Q: What does DFT (PBEsol) give for the (100) surface of YNi2B2C in I4/mmm (7.0 Å film)?
A: The DOS within ~0.2 eV of EF is 0.488 states/eV per atom.